Calculated properties

ordered Hf0.5Zr0.5B2 (Immm) by DFT-r2SCAN -> average Bader charge of Hf 1.69 e, average Bader charge of Zr 1.64 e, average Bader charge of B -0.83 e